Calculated properties

compound & symmetry & theory & result \\
\hline
Heusler Cu$_2$TiAl & - & Meep, on r2SCAN & 365 nm extinction ratio as a wire-grid polarizer 28.9 dB; wire grid polarizer transmission (365 nm) 65 % \\
CuZn2GaTe4 & I-42m & strained cells' levels (r2SCAN, without spin-orbit coupling) & valence-band deformation potential 2.1 eV \\